PET-OMat-S (machine-learned potential) run on Co-Pd-Al compound CoPd₂Al₃ in P4/mmm, tetragonal finished: incompressibility = 153 GPa
PET-OMat-S+D3(BJ) (machine-learned potential) run on Ti2Sn3S4Se6 in Cm finished: incompressibility = 37 GPa
DFT-PBEsol run on Sc-Zr-Ru-Ir compound ScZrRuIr in Imm2, orthorhombic finished: incompressibility = 191 GPa
MACE-MPA-0 (machine-learned potential) run on Cu2CdSiS2Se2 in Fmm2 finished: incompressibility = 62 GPa
DFT-PBEsol run on AsSc₅Se₅ in C2/m, monoclinic finished: incompressibility = 75 GPa
PET-OMAD-S (machine-learned potential) run on Ag3CuAl2 in P4mm finished: incompressibility = 110 GPa
hybrid DFT (HSE06) run on C₃Hf₂SiW₂ in P6₃/mmc, hexagonal finished: incompressibility = 253 GPa
PET-MAD-S 1.6 (machine-learned potential) run on Ga₆SSe₂Y₆ in C2/m, monoclinic finished: incompressibility = 73 GPa
DFT-PBEsol run on PSe₃Sn₄ in I4/mmm, tetragonal finished: incompressibility = 61 GPa
DFT (r2SCAN) run on AsBe₂P₃Si₂ in C2, monoclinic finished: incompressibility = 96 GPa
PET-OMAD-S (machine-learned potential) run on ordered Ba₁.₅Sr₁.₅Mg in Immm, orthorhombic finished: incompressibility = 12 GPa
PET-MAD-S 1.6 (machine-learned potential) run on Rh-Cu-Al compound Rh₆CuAl₅ in Cmmm, orthorhombic finished: incompressibility = 185 GPa
DFT (r2SCAN) run on Ba4SrCaO6 in C2/m finished: incompressibility = 81 GPa
DFT-PBEsol run on Ta-Rh-Pt compound Ta₅Rh₄Pt in P4/mmm, tetragonal finished: incompressibility = 262 GPa
DFT (r2SCAN) run on barium zirconium tin oxide (Ba₂ZrSnO₆) in Fm-3m, cubic finished: incompressibility = 162 GPa
Stillinger-Weber (force field) run on Cd₃S₃Te₂Zn₂ in I-4m2, tetragonal finished: incompressibility = 65 GPa